crystal  case  functional  remark  result
CCC(CH$_{2}$)CO* fragmentation step giving CH$_{2}$CCC* + CO* on an Ru(10-15) slab  -  optB88-vdW//rev-vdW-DF2  not checked against measurements  Δ$_{r}$E for separately adsorbed species -0.40 eV
HCOOH* dissociation into HCO* and OH* on Cl-precovered Mo(110) (8.9 Cl/nm²)  cell cross-section 1.12 nm^2  r2SCAN+rVV10//rev-vdW-DF2  not checked against measurements; the layer rearranges into a higher form than its reference, and a lower one may exist  Δ$_{r}$E for separately adsorbed species -1.07 eV
(101) face of α-cristobalite (SiO$_{2}$) bearing 4.9 single silanols (≡Si–OH) per square nanometre  reaction O-AlMe2* + OH → O-AlMe(OH)* + Me (ligand's substitution by a radical; following O-H* + AlMe3 → O-AlMe2* + CH4; the grafted Al is bonded to one O and one OH of the surface), slab area 1.63 nm² per cell  HSE06-D3(BJ)//r2SCAN+rVV10 with a ωB97M-V cluster correction  not checked against measurements  energy of the separated products relative to the separated reactants -2.22 eV; energy of reaction with all products still adsorbed, relative to the isolated reactants -2.42 eV; energy change on desorption of the product molecule (adsorbed → gas) 0.20 eV
Si(100)-(2×1):H with one H on each dimer atom  etch step (*Si)SiH3 + H(g) → *Si• + SiH4(g) (H• breaking the last Si-Si back bond; once the site has reacted with 2 H2), 1.18 nm^2 surface supercell  HSE06-D3(BJ)//r2SCAN+rVV10 with a CCSD(T) cluster correction  not checked against measurements  energy of the adsorbed products relative to the separated reactants, before desorption -1.64 eV